{"formula": "P6₃/mmc zinc (10-10) on Pnma copper antimony disulfide (001)", "xc": "r2SCAN+rVV10 with HSE06 band edges", "remark": "this method failed a lab check: a barrier's change between two metals on one substrate", "φBn [eV]": 0.684, "φBp [eV]": 0.956}
{"formula": "P63/mmc Hf(0001) on F-43m ZnS(110)", "xc": "r2SCAN+rVV10 with HSE06 band edges", "remark": "this method failed a lab check: a barrier's change between two metals on one substrate", "φBn [eV]": 0.774, "φBp [eV]": 2.63}
{"formula": "silicon (111)–YGe interface", "xc": "r2SCAN with HSE06 band edges", "φBn [eV]": 0.388, "φBp [eV]": 0.731}
{"formula": "ML MoSSe (S side down) on a titanium carbide (100) electrode", "xc": "r2SCAN+rVV10 with HSE06 band edges", "remark": "this method failed a lab check: a barrier's change between two contacts, against spectra", "φBn [eV]": 0.343, "φBp [eV]": 1.60}
{"formula": "Fm-3m Au(100) on R-3 Y6WO12(11-20), fit 2", "xc": "r2SCAN+rVV10 with HSE06 band edges", "remark": "this method failed a lab check: a barrier's change between two metals on one substrate", "φBn [eV]": 2.44, "φBp [eV]": 1.98}
{"formula": "InGaP₂ (001)–magnesium interface", "xc": "r2SCAN with HSE06 band edges", "remark": "this method failed a lab check: a barrier's change between two contacts on one III–V crystal; this method failed a lab check: a barrier's change between two nitrides or other such compounds on Si or Ge", "φBn [eV]": 0.686, "φBp [eV]": 1.05}
{"formula": "P4/mmm iron platinum (001) on Pnnm ruthenium diphosphide (101)", "xc": "r2SCAN+rVV10 with HSE06 band edges", "remark": "this method failed a lab check: a barrier's change between two metals on one substrate", "φBn [eV]": 0.414, "φBp [eV]": 0.632}
{"formula": "ML germanium selenide on a titanium carbide (100) electrode", "xc": "r2SCAN+rVV10 with HSE06 band edges", "remark": "the sheet didn't stay whole; this method failed a lab check: a barrier's change between two contacts, against spectra", "φBn [eV]": 1.54, "φBp [eV]": 0.335}
{"formula": "I4/m Zr₅Te₄ (100) on P6₃/mmc yttrium fluorosulfide (0001)", "xc": "r2SCAN+rVV10 with HSE06 band edges", "remark": "this method failed a lab check: a barrier's change between two metals on one substrate", "φBn [eV]": 0.367, "φBp [eV]": 3.17}
{"formula": "P4/mmm titanium aluminide (001) on P4₂/mnm magnesium bismuthate (100), fit 3", "xc": "r2SCAN+rVV10 with HSE06 band edges", "remark": "this method failed a lab check: a barrier's change between two metals on one substrate", "φBn [eV]": -1.21, "φBp [eV]": 2.28}
{"formula": "I4/mmm titanium hydride (101) on I4₁/amd gadolinium vanadate (110)", "xc": "r2SCAN+rVV10 with HSE06 band edges", "remark": "this method failed a lab check: a barrier's change between two metals on one substrate; 4f levels left out", "φBn [eV]": 0.480, "φBp [eV]": 3.98}
{"formula": "P6/mmm ZrB2(10-11) on P42/mnm GeO2(110)", "xc": "r2SCAN+rVV10 with HSE06 band edges", "remark": "this method failed a lab check: a barrier's change between two metals on one substrate", "φBn [eV]": 0.719, "φBp [eV]": 3.03}
{"formula": "Pm-3m HoMg (100) on Cmc2₁ Y₃GaO₆ (110)", "xc": "r2SCAN+rVV10 with HSE06 band edges", "remark": "this method failed a lab check: a barrier's change between two metals on one substrate; 4f levels left out", "φBn [eV]": 1.19, "φBp [eV]": 4.25}
{"formula": "P63/mmc Ti2AlN(0001) on Pnna GeAsSe(001)", "xc": "r2SCAN+rVV10 with HSE06 band edges", "remark": "this method failed a lab check: a barrier's change between two metals on one substrate", "φBn [eV]": 1.18, "φBp [eV]": 1.10}
{"formula": "Pm-3m ruthenium aluminide (110) on Fm-3m calcium fluoride (111)", "xc": "r2SCAN+rVV10 with HSE06 band edges", "remark": "this method failed a lab check: a barrier's change between two metals on one substrate", "φBn [eV]": 3.58, "φBp [eV]": 5.91}
{"formula": "P6₃/mmc carbon (0001) on F-43m indium antimonide (110)", "xc": "r2SCAN+rVV10 with HSE06 band edges", "remark": "this method failed a lab check: a barrier's change between two metals on one substrate", "φBn [eV]": 0.136, "φBp [eV]": -0.0474}
{"formula": "beryllium telluride (110)–titanium monosilicide interface", "xc": "r2SCAN with HSE06 band edges", "remark": "this method failed a lab check: a barrier's change between two contacts on one III–V crystal; this method failed a lab check: a barrier's change between two nitrides or other such compounds on Si or Ge", "φBn [eV]": 1.42, "φBp [eV]": 0.992}
{"formula": "Fm-3m palladium (110) on I-42d zinc germanium arsenide (110)", "xc": "r2SCAN+rVV10 with HSE06 band edges", "remark": "this method failed a lab check: a barrier's change between two metals on one substrate", "φBn [eV]": 0.653, "φBp [eV]": 0.369}
{"formula": "Pd on GaAs(110)", "xc": "r2SCAN with HSE06 band edges", "remark": "this method failed a lab check: a barrier's change between two contacts on one III–V crystal; this method failed a lab check: a barrier's change between two nitrides or other such compounds on Si or Ge", "φBn [eV]": 0.706, "φBp [eV]": 0.519, "experiment": "Pd on GaAs: Schottky barrier for electrons 0.91 eV (single crystal, (100) face, n-type, I-V), Schottky barrier for holes 0.48 eV (single crystal, (100) face, thin native oxide at interface, IV)"}
{"formula": "Pd(001) on CaCO3(10−14) (calcite structure)", "xc": "r2SCAN+rVV10 with HSE06 band edges", "φBn [eV]": 4.15}
{"formula": "ML WSSe (S side down) on an iron (110) electrode", "xc": "r2SCAN+rVV10 with HSE06 band edges", "remark": "this method failed a lab check: a barrier's change between two contacts, against spectra", "φBn [eV]": 0.641, "φBp [eV]": 1.29}
{"formula": "P6/mmm YGa₂ (11-20) on P6₃mc lead iodide (0001) [4H polytype]", "xc": "r2SCAN+rVV10 with HSE06 band edges", "remark": "this method failed a lab check: a barrier's change between two metals on one substrate", "φBn [eV]": -0.469, "φBp [eV]": 2.67}
{"formula": "nickel (001) in contact with Ca-terminated calcium stannate (010)", "xc": "r2SCAN+rVV10 with HSE06 band edges", "φBn [eV]": 0.628}
{"formula": "ML MoSSe (S side down) on a zinc (0001) electrode", "xc": "r2SCAN+rVV10 with HSE06 band edges", "remark": "this method failed a lab check: a barrier's change between two contacts, against spectra", "φBn [eV]": 0.226, "φBp [eV]": 1.72}
{"formula": "I4/m Ti₅Te₄ (110) on P-3m1 tin disulfide (0001)", "xc": "r2SCAN+rVV10 with HSE06 band edges", "remark": "this method failed a lab check: a barrier's change between two metals on one substrate", "φBn [eV]": 0.284, "φBp [eV]": 2.00}
{"formula": "P6₃/mmc nickel arsenide (10-10) on Fddd RuGa₂ (111)", "xc": "r2SCAN+rVV10 with HSE06 band edges", "remark": "this method failed a lab check: a barrier's change between two metals on one substrate", "φBn [eV]": 0.900, "φBp [eV]": -0.310}
{"formula": "P6/mmm yttrium disilicide (10-11) on P4₂/mbc selenium dioxide (100)", "xc": "r2SCAN+rVV10 with HSE06 band edges", "remark": "this method failed a lab check: a barrier's change between two metals on one substrate", "φBn [eV]": 1.98, "φBp [eV]": 3.04}
{"formula": "I4₁/amd yttrium disilicide (101) on R-3 CaSnF₆ (01-12)", "xc": "r2SCAN+rVV10 with HSE06 band edges", "remark": "this method failed a lab check: a barrier's change between two metals on one substrate", "φBn [eV]": 1.09, "φBp [eV]": 6.88}
{"formula": "P42/mnm RuO2(100) on I-42d ZnSnSb2(110)", "xc": "r2SCAN+rVV10 with HSE06 band edges", "remark": "this method failed a lab check: a barrier's change between two metals on one substrate", "φBn [eV]": 0.384, "φBp [eV]": -0.0223}
{"formula": "Pm-3m NiAl(110) on P4/nmm BaZrN2(001)", "xc": "r2SCAN+rVV10 with HSE06 band edges", "remark": "this method failed a lab check: a barrier's change between two metals on one substrate", "φBn [eV]": 0.800, "φBp [eV]": 1.18}
{"formula": "Fm-3m aluminum (111) on Pmc2₁ ScAlN₂ (110) [wurtzite (10-10)], fit 3", "xc": "r2SCAN+rVV10 with HSE06 band edges", "remark": "this method failed a lab check: a barrier's change between two metals on one substrate", "φBn [eV]": 1.54, "φBp [eV]": 2.67}
{"formula": "platinum (111) in contact with polar orthorhombic hafnia-structured hafnium oxide (100)", "xc": "r2SCAN+rVV10 with HSE06 band edges", "φBn [eV]": 2.53, "experiment": "Pt on HfO2: Schottky barrier for electrons 3.3 eV (film, from band gap minus valence band offset, XPS)"}